SrCeTa2O8 in C2 by HSE06 -> calculated band gap 3.12 eV
LuZrF7 in P-42_1m by r2SCAN -> energy of formation -4.15 eV/atom
Zn2(BO3)(OH) in P21, (001) surface by r2SCAN+rVV10 -> surface energy 0.69 J/m2
Ac2PtAs in R-3m by r2SCAN -> calculated band gap 0.00 eV